ThMn12 (I4/mmm), Mo_Mn (14-fold site), 1 in 24; DFT-PBEsol (remark: doubtful: the cells may be in different spin or electronic states, so their differences needn't come from the stated change); electronic DOS in a window of about ±0.4 eV centered on the Fermi energy 1.360 states/eV per atom; total magnetization of the cell 0.004 μB; largest atomic spin magnetic moment 1.379 μB
Co3Pt3Ni2 (Immm); DFT-r2SCAN; total magnetic moment per atom 1.1 μB/atom